DFT results

Q: What does RPBE give for one adsorbed Mg atom on an Pd(111) substrate (remark: the same calculation in r2SCAN+rVV10 missed its lab check on metal adatoms; the slab's magnetism may be an artefact)?
A: The adsorption energy relative to the free atom (negative = bound) is -2.303 eV.

Q: What does PBEsol give for a single W adatom on two layers of pseudomorphic Rh on Ir(111) (remark: the same calculation in r2SCAN+rVV10 missed its lab check on metal adatoms; the added element's arrangement is assumed)?
A: The adsorption energy relative to the free atom (negative = bound) is -7.733 eV.

Q: What does RPBE give for a single Sn adatom on bare tetragonal W2N(001), of the β-Mo2N type (remark: the same calculation in r2SCAN+rVV10 missed its lab check on metal adatoms; the surface is metastable, as it has a lower form)?
A: The adsorption energy relative to the free atom (negative = bound) is -3.923 eV.

Q: What does HSE06+D3(BJ)//r2SCAN+rVV10 give for Ni/wurtzite ZnO(10-10) (single adatom, bare surface) (remark: the same calculation in r2SCAN+rVV10 missed its lab check on metal adatoms; the adatom is metastable, as it's lower once it enters or rearranges the surface; D3's coefficients switch near this geometry)?
A: The adsorption energy relative to the free atom (negative = bound) is -2.059 eV.

Task: estimate the PBEsol result for one adsorbed Fe atom on an Rh(100) substrate (remark: the same calculation in r2SCAN+rVV10 missed its lab check on metal adatoms).
Answer: adsorption energy relative to the free atom (negative = bound) -5.314 eV

Task: estimate the r2SCAN+rVV10 result for Pt/m-ZrO2(-111) (single adatom, clean surface) (remark: this method missed its lab check on metal adatoms; the adatom is metastable, as it's lower once it enters or rearranges the surface).
Answer: adsorption energy relative to the free atom (negative = bound) -3.258 eV

Task: estimate the r2SCAN+rVV10 result for an isolated Al adatom on Ag(111) under 1.5% biaxial tensile strain (remark: this method missed its lab check on metal adatoms).
Answer: adsorption energy relative to the free atom (negative = bound) -2.665 eV

Q: What does PBEsol give for B_1 on clean MgO(100) (remark: not checked against measurements)?
A: The adsorption energy relative to the free atom (negative = bound) is -2.838 eV.

Q: What does r2SCAN+rVV10 give for an isolated Hf adatom on clean Ta-terminated θ-TaN(0001) (remark: this method missed its lab check on metal adatoms; the program warned about an electronic state; the slab's magnetism may be an artefact)?
A: The adsorption energy relative to the free atom (negative = bound) is -6.417 eV.

Task: estimate the RPBE result for a single Au_ad on TiN(111) + 1 ML F (adlayer at the next N lattice positions) (remark: the same calculation in r2SCAN+rVV10 missed its lab check on metal adatoms; the adatom is metastable, as it's lower once it enters or rearranges the surface; an idealized termination).
Answer: adsorption energy relative to the free atom (negative = bound) -0.071 eV

Task: estimate the rev-vdW-DF2 result for Ag on 1L 1T-HfSe2 (one adsorbed atom) (remark: the same calculation in r2SCAN+rVV10 missed its lab check on metal adatoms).
Answer: adsorption energy relative to the free atom (negative = bound) -1.354 eV

Task: estimate the PBEsol result for a single V adatom on Ru(0001) (remark: the same calculation in r2SCAN+rVV10 missed its lab check on metal adatoms).
Answer: adsorption energy relative to the free atom (negative = bound) -5.944 eV

Task: estimate the HSE06+D3(BJ)//r2SCAN+rVV10 result for a single Mg adatom on bare anatase TiO2(101) (remark: the same calculation in r2SCAN+rVV10 missed its lab check on metal adatoms; the adatom is metastable, as it's lower once it enters or rearranges the surface; it lies within the top layers, so is no ordinary adatom; the program warned about an electronic state).
Answer: adsorption energy relative to the free atom (negative = bound) -2.587 eV

Q: What does PBEsol give for one adsorbed Ta atom on an Zn(0001) substrate (remark: the same calculation in r2SCAN+rVV10 missed its lab check on metal adatoms)?
A: The adsorption energy relative to the free atom (negative = bound) is -4.621 eV.

Q: What does PBEsol give for a single Co adatom on Cu(111) with a quarter monolayer of O (remark: the same calculation in r2SCAN+rVV10 missed its lab check on metal adatoms; the adatom is metastable, as it's lower once it enters or rearranges the surface; the added element's arrangement is assumed)?
A: The adsorption energy relative to the free atom (negative = bound) is -4.950 eV.

Q: What does HSE06+D3(BJ)//r2SCAN+rVV10 give for an adsorbed Na monomer on fully F-capped Si(111) (one F per topmost Si) (remark: the same calculation in r2SCAN+rVV10 missed its lab check on metal adatoms; the program warned about an electronic state; may depend on the cell and k-mesh; an idealized termination)?
A: The adsorption energy relative to the free atom (negative = bound) is -2.413 eV.

Task: estimate the r2SCAN+rVV10 result for a single Rh adatom on Mg(0001) (remark: this method missed its lab check on metal adatoms).
Answer: adsorption energy relative to the free atom (negative = bound) -4.187 eV

Q: What does r2SCAN+rVV10 give for an isolated Mo adatom on Al(111) under 1.5% biaxial tensile strain (remark: this method missed its lab check on metal adatoms; functionals disagree on its spin)?
A: The adsorption energy relative to the free atom (negative = bound) is -2.634 eV.

Task: estimate the PBEsol result for a graphene-supported single Os adatom (remark: the same calculation in r2SCAN+rVV10 missed its lab check on metal adatoms).
Answer: adsorption energy relative to the free atom (negative = bound) -1.749 eV

Task: estimate the r2SCAN+rVV10 result for Zn/β-Si3N4(0001) (single adatom, clean surface) (remark: this method missed its lab check on metal adatoms; the adatom is metastable, as it's lower once it enters or rearranges the surface; it lies within the top layers, so is no ordinary adatom; relaxed in another spin state, of nearly the same energy; the surface is metastable, as it has a lower form).
Answer: adsorption energy relative to the free atom (negative = bound) -1.887 eV

Task: estimate the RPBE result for an isolated Ni adatom on Co(0001) under 3% biaxial tensile strain (remark: the same calculation in r2SCAN+rVV10 missed its lab check on metal adatoms).
Answer: adsorption energy relative to the free atom (negative = bound) -3.329 eV

Task: estimate the r2SCAN+rVV10 result for an isolated Co adatom on Mo(110) under 1.5% biaxial tensile strain (remark: this method missed its lab check on metal adatoms; functionals disagree on its spin).
Answer: adsorption energy relative to the free atom (negative = bound) -4.244 eV

Task: estimate the r2SCAN+rVV10 result for a single Fe adatom on bare AlN(10-10) (remark: this method missed its lab check on metal adatoms).
Answer: adsorption energy relative to the free atom (negative = bound) -2.726 eV

Task: estimate the PBEsol result for an isolated W adatom on Ti(0001) under 1.5% biaxial tensile strain (remark: the same calculation in r2SCAN+rVV10 missed its lab check on metal adatoms; functionals disagree on its spin).
Answer: adsorption energy relative to the free atom (negative = bound) -6.768 eV